Computed values

With harmonic transition-state theory on r2SCAN+rVV10//rev-vdW-DF2, we obtain for cleavage of hydrogen from surface-bound CH3NCCH2, with CH2CNCH2 and H both staying adsorbed, on RuAl(100) terminated by aluminum (remark: the same calculation in rev-vdW-DF2 missed its lab check on barriers; the barrier may be too low, as DFT didn't follow the whole path) a log10 of the forward rate constant in s⁻¹ (200 °C) of 1.6, a log10 of the forward rate constant in s⁻¹ (300 °C) of 3.7, a log10 of the forward rate constant in s⁻¹ (400 °C) of 5.1, a log10 of the backward rate constant in s⁻¹ (300 °C, per site at unit coverages) of 6.9 and a log10 of the reaction probability per collision from the gas (300 °C) of 0.0. With HSE06 (relaxed in HSE06), we obtain for interstitial F in amorphous Ga2O3 (mean over sites, Fermi level at the conduction band minimum, against ½F2) (remark: a learned potential made the glass; not checked against measurements) a formation energy (charge -1) of -3.68 eV. Calculations on Zr5SiSb3 in P63/mcm, No. 193 (crystal structure from r2SCAN) with r2SCAN + spin-orbit coupling + Boltzmann transport with a constant mean free path (remark: the same calculation in r2SCAN missed its lab check) yield an apparent carrier density from the size of the mean Hall coefficient at 295 K of 0.388 ×10²² cm⁻³ and a Hall mobility at 295 K per nm of mean free path of 5.43 cm²/(V s). Calculations on layered hexagonal Al0.75Sc0.25N doped with 4.17 cat% La, held flat (fully relaxed, single Al34Sc12La2N48 SQS) with HSE06 on r2SCAN+rVV10 geometries (remark: not checked against measurements) yield an energy relative to the wurtzite phase of 169.1 meV per formula unit. Calculations on the reaction [C2H3O2]* + Mo(CO)6 → [C2H3O2]Mo(CO)5* + CO at a full inhibitor layer of acetic acid (bound by AcOH + OH* → C2H3O2* + H2O; 5.4 per nm²) on amorphous Al2O3 with 7.2 OH per nm² (1.11 nm² cell, gas at 10 Pa) with transition-state theory on ωB97M-V//r2SCAN+rVV10 (remark: not checked against measurements; one patch of a glass that a learned potential made; the reference layer relaxed to a lower form; the slab has a lower form; with estimated vibrations) yield a Arrhenius activation energy of the reaction from the adsorbed state (250 °C) of 1.20 eV, a log10 of the rate constant of the reaction from the adsorbed state in s⁻¹ (250 °C) of 1.5, a log10 of the reverse rate constant in s⁻¹ (250 °C) of 7.3 and a log10 of the reaction probability per collision (250 °C) of -9.9. Calculations on the 90-degree Shockley partial in C (carbon) in Fd-3m, No. 227 (Burgers vector 1/6⟨112⟩, line along ⟨110⟩, glide plane (111), core structure: glide set, with the single-period reconstruction, dipole array with cores 12 Å apart) with HSE06 on r2SCAN geometries (remark: this method missed its lab check) yield a highest filled level above the bulk valence band (with a bulk gap of 5.29 eV) of 0.03 eV and a lowest empty level above the bulk valence band (with a bulk gap of 5.29 eV) of 4.73 eV. Calculations on the In_W defect in W (tungsten) with PBEsol (remark: this method missed its lab check) yield an isotropic principal value of the elastic dipole (positive if it expands the crystal) of 6.7 eV. With PBEsol, we obtain for the Zn_i defect in Si (silicon) (q = +1, 1 unpaired spin) an on-site force constant of Zn (in any direction) of 5.3 eV/Å². Calculations on fcc Ir(111) with 7.8 nm⁻² of H, randomly deposited and then annealed (averaged over 2 configurations, surface cell area 102 Å²) with r2SCAN (remark: not checked against measurements) yield a fraction of reflected electrons that keep their in-plane wavevector of 0.51 and a fraction of electrons reflected into another band of 0.50. Calculations on the gas-phase ion-pair formation e⁻ + Rh(allyl)(CO)3 → Rh(allyl)(CO)2⁻ + CO⁺ + e⁻ with PBE0-D3(BJ)//ωB97X-D3(BJ) (remark: not checked against measurements) yield a thermochemical threshold energy at 0 K of 14.02 eV. With r2SCAN+rVV10, we obtain for anatase TiO2 with 2 La for Ti and 1 O vacancy in 12 formula units (lowest arrangement found, stress-free, space group P1) (remark: not checked against measurements; the anatase cell is partly reconstructed) an effective coordination number of Ti of 5.1, a largest displacement of Ti from its ideal site of 0.95 Å and a largest displacement of O from its ideal site of 1.41 Å. Calculations on monoclinic ZrO2 (P21/c) with compensating vacancies on 1.56% of the O sites and 6.25 cat.% Y successively filling adjacent cation planes perpendicular to the b axis of the polar phase (relaxed lattice, Zr30Y2O63 simulation cell) with HSE06 (remark: not checked against measurements) yield a shortest edge of the pseudocubic cell of 5.170 Å, a middle edge of the pseudocubic cell of 5.211 Å and a longest edge of the pseudocubic cell of 5.336 Å. Calculations on the S-loss channel forming RuS2⁻ in DEA to gaseous RuS3 with B2GP-PLYP-D3(BJ)//ωB97X-D3(BJ) (remark: not checked against measurements; the double hybrid and the other functionals disagree; a ground state's spin is unsure) yield a thermochemical threshold energy at 0 K of 2.45 eV. Calculations on an O monovacancy near the interface of Al2O3-capped, As-terminated GaAs(001) (1.8 Å into the amorphous Al2O3 from interface 1, the upper As-terminated (001) face of GaAs against Al2O3, total charge +1, reaction: H in the O vacancy → the vacancy + H on a nearby anion) with r2SCAN (remark: one path at one site in one model; only H's modes are counted; not checked against measurements) yield a zero-point correction to the forward barrier (with hydrogen) of -0.071 eV, a zero-point correction to the forward barrier (with deuterium) of -0.050 eV, a zero-point correction to the reverse barrier (with hydrogen) of -0.156 eV, a zero-point correction to the reverse barrier (with deuterium) of -0.110 eV, a zero-point correction to the reaction energy (with hydrogen) of 0.085 eV and a zero-point correction to the reaction energy (with deuterium) of 0.060 eV. With r2SCAN+rVV10, we obtain for isolated Ru atom on a suspended pristine 1T-SnS2 monolayer (adsorption geometry, 48-atom sheet under periodic boundary conditions) a highest filled level relative to the vacuum (on the atom's side) of -5.76 eV and a lowest empty level relative to the vacuum (on the atom's side) of -5.22 eV. With r2SCAN, we obtain for an O atom (bonded to 3 In and 1 Zn; 3.94 Å from the defect) at an O vacancy (charge +2; the missing O was bonded to 1 In and 3 Zn; nearest metals Zn at 1.9 Å, In at 2.1 Å, Zn at 2.2 Å, Zn at 3.1 Å and Zn at 3.2 Å) in amorphous In-Zn oxide (In:Zn = 1:1) (remark: not checked against measurements; a learned potential made the glass; without the cell's charged background, about 0.2 eV higher per unit of positive charge; with the core hole its sign may differ) an initial-state O 1s binding-energy shift (relative to its element's mean in the defect-free film) of 0.31 eV and an initial-state O 1s binding-energy shift (relative to the same atom without the defect) of -0.10 eV. With detailed balance with unit sticking on optB88-vdW//rev-vdW-DF2, we obtain for CpH adsorbed on Al-terminated θ-CuAl2(001) (remark: the same calculation in rev-vdW-DF2 missed its lab check on binding energies) a log10 of the desorption rate constant in s⁻¹ (200 °C) of 1.8, a log10 of the desorption rate constant in s⁻¹ (300 °C) of 4.6 and a log10 of the desorption rate constant in s⁻¹ (400 °C) of 6.5. Calculations on an O atom (neighbours In at 2.10 Å (which has 5 O), In at 2.19 Å (6 O), In at 2.27 Å (6 O), In at 2.33 Å (6 O)) in In-Ga-Zn oxide (amorphous, 4:1:1 metal atomic ratio) (quenched sample no. 2, free of defects) with HSE06 ΔSCF on r2SCAN geometries (remark: not checked against measurements; a learned potential made the glass) yield a core-level O 1s binding-energy shift (relative to its element's mean in the defect-free film) of -0.09 eV. With ωB97M-V//ωB97X-D3(BJ), we obtain for the OH⁻ + GeF3 fragmentation channel in DEA to gaseous GeF3(OH) (remark: not checked against measurements) a thermochemical threshold energy at 0 K of 2.63 eV. Calculations on an In atom (bonded to 5 O; 3.82 Å from the defect) at interstitial H (charge +1; as a hydroxyl; nearest metals Zn at 2.4 Å, Zn at 2.4 Å, In at 2.7 Å, In at 2.8 Å and In at 2.8 Å) in amorphous In-Ga-Zn oxide (In:Ga:Zn = 2:1:3) with r2SCAN (remark: not checked against measurements; a learned potential made the glass; without the cell's charged background, about 0.2 eV higher per unit of positive charge; with the core hole its sign may differ) yield an initial-state In 1s binding-energy shift (relative to its element's mean in the defect-free film) of 0.06 eV and an initial-state In 1s binding-energy shift (relative to the same atom without the defect) of 0.14 eV. With r2SCAN, we obtain for the Zr_Si-Na_i complex in low quartz (silica) (defect charge of +1) (remark: such values missed their lab check) an initial-state O 1s binding-energy shift from the perfect crystal (one atom 1.4 Å from the defect's centre) of 0.79 eV, an initial-state O 1s binding-energy shift from the perfect crystal (one atom 1.5 Å from the defect's centre) of 0.80 eV, an initial-state Si 2p binding-energy shift from the perfect crystal (one atom 2.8 Å from the defect's centre) of 0.71 eV, an initial-state O 1s binding-energy shift from the perfect crystal (one atom 2.9 Å from the defect's centre) of 0.44 eV, an initial-state O 1s binding-energy shift from the perfect crystal (one atom 3.1 Å from the defect's centre) of 0.44 eV and an initial-state O 1s binding-energy shift from the perfect crystal (one atom 3.3 Å from the defect's centre) of 1.04 eV. Calculations on the H_N defect in GaN (gallium nitride) with DD-RSH-CAM yield a transition level above valence band (+2/0) of 2.71 eV and a transition level below conduction band (+2/0) of 0.92 eV. Calculations on interstitial O2 in low-density a-InGaZnO4 (5.53 g/cm³) (site beside a cavity, triplet O2 when q = 0, no metal–O bond at either end, n-type limit with EF at the CBM, vs. O2 gas) with HSE06 (relaxed in HSE06) (remark: a learned potential made the glass; not checked against measurements, and a related check on crystals missed; without dispersion; one site in one model; includes a lasting rearrangement of the glass) yield a formation energy (charge -2) of -0.41 eV. With rev-vdW-DF2, we obtain for SiClOC(CH3)(CHC(CH3)(O))* on Si-terminated PtSi(011) (b < a < c setting) a O-Si bond length within the adsorbate of 1.66 Å and a Si-Cl bond length within the adsorbate of 2.06 Å. Calculations on the aqueous ligand substitution [WF6(H2O)] + F⁻ → [WF7]⁻ + H2O with ωB97M-V/SMD//B3LYP-D4 with 12 explicit outer waters (remark: this method missed its lab check; the method's mean absolute error on like measurements is 1.8 log units; a species often fell apart among outer waters) yield a log10 of the binding constant at 25 °C of 5.0 and a standard Gibbs energy of reaction at 25 °C of -28.7 kJ/mol. With ωB97M-V//ωB97X-D3(BJ), we obtain for gaseous GeH3(SH) (name: (sulfanyl)germane) a S 3p share of the orbital emptied by vertical ionization of 90 %, a H 1s share of the orbital emptied by vertical ionization of 9 % and a root-mean-square radius of the orbital emptied by vertical ionization of 1.5 Å. Calculations on HfRhSi in Pnma (r2SCAN structure, axes b < a < c) with r2SCAN + spin-orbit coupling + Boltzmann transport with a constant mean free path (remark: the same calculation in r2SCAN missed its lab check) yield an apparent carrier density from the size of the mean Hall coefficient at 295 K of 8.37 ×10²² cm⁻³ and a Hall mobility at 295 K per nm of mean free path of 0.431 cm²/(V s). With r2SCAN+rVV10//rev-vdW-DF2, we obtain for the (301) surface of CoSi in P213 (outer planes as cut: Co/Co/Co/Co at depths of 0.0/0.2/0.3/0.5 Å) (remark: not checked against measurements) a surface energy (at mid-range chemical potentials) of 2.96 J/m². Calculations on CrF2⁻ formation by gas-phase elimination of atomic F from CrF3⁻ with ωB97M-V//ωB97X-D3(BJ) (remark: not checked against measurements) yield a dissociation energy at 0 K of 5.48 eV. With PBEsol, we obtain for a single Mo adatom on Ru(0001) with Bi in a quarter of its top layer (remark: the adatom is metastable, as it's lower once it enters or rearranges the surface; the clean slab's structure differs between functionals; the added element's arrangement is assumed) a distance to the nearest Ru atom (at its lowest site) of 2.33 Å, a height above the clean surface's outermost atom (at its lowest site) of 0.65 Å, a Bader charge (at its lowest site) of 0.37 e and a magnitude of its Hirshfeld spin moment (at its lowest site) of 0.00 μB. With r2SCAN+rVV10, we obtain for the etch step (*Si)GeF3 + HF(g) → *SiH + GeF4(g) (HF breaking the last Ge-Si back bond; once the site has reacted with 2 F2) on Si0.5Ge0.5(100)(2×1) with one F per dimer atom (reactant-state bonds at one Ge centre: r(Ge–F) = 1.70/1.74/1.75 Å, r(Ge–Si) = 2.38 Å, cell area = 1.22 nm²) (remark: one random arrangement of the alloy) a length of the new Si-H bond in the product of 1.48 Å. Calculations on gaseous AlMe2(OSiMe3)⁺ (doublet, cation of: dimethyl(trimethylsiloxo)aluminium) with ωB97X-D3(BJ) yield a shortest Al-C distance (center to ligand) of 1.930 Å, a longest Al-C distance (center to ligand) of 2.207 Å, a Al-O distance of 1.625 Å, a C-Al-C angle of 105 degrees, a smallest C-Al-O angle of 108 degrees and a largest C-Al-O angle of 147 degrees.